Task: estimate the optB88-vdW on rev-vdW-DF2 geometries result for an ordered monolayer of the carboxylic acid C7HF5O2 (R-COOH → RCOO* + ½ H2, R = pentafluorophenyl) on bare Cu(111) surface (Γ = 3.04 molecules nm⁻², 1/cell) (remark: not checked against measurements).
Answer: reaction energy per molecule (from the uncoated surface and the gas, negative if favourable) -1.23 eV

Q: What does DFT-HSE06 give for tin on the arsenic site in zinc-blende GaAs (ground-state configuration in each charge state)?
A: The change in formation energy at a hydrostatic volume change of -1.5% (charge -1, Fermi level at the valence band top) is 88 meV, the change in formation energy at a hydrostatic volume change of +1.5% (charge -1, Fermi level at the valence band top) is -87 meV, the change in formation energy at -2% biaxial strain in the (001) plane in the most favourable orientation (charge -1, Fermi level at the valence band top) is 52 meV, the change in formation energy at +2% biaxial strain in the (001) plane in the most favourable orientation (charge -1, Fermi level at the valence band top) is -274 meV, the change in formation energy at -1% strain under uniaxial stress along [110] in the most favourable orientation (charge -1, Fermi level at the valence band top) is -26 meV and the change in formation energy at +1% strain under uniaxial stress along [110] in the most favourable orientation (charge -1, Fermi level at the valence band top) is -67 meV.

Q: What does PW6B95-D3(BJ)//ωB97X-D3(BJ) give for the entrance-channel complex of the gas-phase TiCl$_4$ + CH$_3$OH → Ti(CH$_3$O)Cl$_3$ + HCl protolysis (spin singlet) (remark: not checked against measurements)?
A: The enthalpy at 298 K relative to the separated reactants is -45.6 kJ/mol.

Task: estimate the rev-vdW-DF2 result for MoCp(CO)2(NO) adsorbed on Mo(110) (remark: this method missed its lab check; some starts fell apart, so it may be short-lived).
Answer: adsorption energy (negative if bound) -6.14 eV and formation energy (against Mo(s), CH4(g), H2O(g), NH3(g) and H2(g)) 5.64 eV

Q: What does RPBE//rev-vdW-DF2 give for the decomposition of surface-bound CH$_3$C(CH$_3$)OH to surface-bound CH$_3$C(CH$_2$)OH and hydrogen adatom on Rh(111) (remark: not checked against measurements)?
A: The reaction energy (each species adsorbed separately) is -0.10 eV.

Q: What does transition-state theory on optB88-vdW//r2SCAN+rVV10 give for the reaction MoCl5 → MoCl4* + Cl* at a full inhibitor layer of trimethylamine (bound by NMe3 → C3H8N* + ½ H2; 3.4 per nm²) on clean W(110) surface (1.48 nm² periodic slab, gas held at 10 Pa) (remark: not checked against measurements; the product can fall back, so it assumes a further step that takes 1 s; with estimated vibrations)?
A: The log10 of the net rate per site in s⁻¹, ignoring competing reactions (250 °C) is -2.4, the log10 of the net rate per site in s⁻¹, ignoring competing reactions (400 °C) is -1.7 and the log10 of the net rate per site in s⁻¹, ignoring competing reactions (550 °C) is -1.2.

Task: estimate the DFT-r2SCAN result for AlN [P6$_3$mc] (hexagonal wurtzite, shear plane (11-22), shear direction [-1-123], cell otherwise free to deform).
Answer: volume change (at 21% shear strain) -0.9 %, volume change (at 24.5% shear strain) -1.7 %, volume change (at 26.2% shear strain) -2.1 % and volume change (at 28% shear strain) -2.7 %

Q: What does HSE06 on r2SCAN geometries give for an O atom (neighbours Ga at 1.83 Å (which has 4 O), Zn at 2.07 Å (4 O), Zn at 2.07 Å (4 O), Zn at 2.08 Å (3 O); 3.25 Å from the defect) at an O vacancy (charge +1; the missing O was bonded to 2 Ga and 1 Zn; nearest metals Ga at 1.5 Å, Ga at 2.0 Å, Zn at 2.1 Å, Ga at 3.3 Å and Ga at 3.4 Å) in amorphous gallium-zinc oxide (1:1 Ga:Zn) (remark: a learned potential made the glass; this form is never the stable one in HSE06)?
A: The net s spin on the atom (in its PAW sphere) is 0.004 electrons and the net p spin on the atom (in its PAW sphere) is 0.048 electrons.